nickel molybdate (Cmcm, orthorhombic), (110) surface plane, 9.4 Å slab by optB88-vdW (remark: doubtful: it includes the strain energy of another functional's geometry) -> surface energy 2.26 J/m2
Al2Cu (P2_1/m, monoclinic), (010) surface plane, 5.6 Å slab by r²SCAN+D4 -> surface energy 1.28 J/m2
Mg2CdZnO4 (Cm, monoclinic), (010) surface plane, 8.3 Å slab by optPBE-vdW (remark: doubtful: it includes the strain energy of another functional's geometry) -> surface energy 1.19 J/m2
Ta5Co (C2/m, monoclinic), (100) surface plane, 19.2 Å slab by DFT-HSE06 (remark: doubtful: it includes the strain energy of another functional's geometry) -> surface energy 3.19 J/m2
FeAs4 (C2/m, monoclinic), (010) surface plane, 11.2 Å slab by MACE-MPA-0 (machine-learned potential) -> surface energy 0.96 J/m2
Rb2MnI6 (Fm-3m, cubic), (111) surface plane, 6.4 Å slab by DFT-r2SCAN -> surface energy 0.07 J/m2
RbK2H2F (I4/mmm, tetragonal), (100) surface plane, 7.9 Å slab by DFT-r2SCAN -> surface energy 0.34 J/m2
CaPdAs2 (Cmcm, orthorhombic), (001) surface plane, 6.9 Å slab by DFT-PBEsol -> surface energy 0.67 J/m2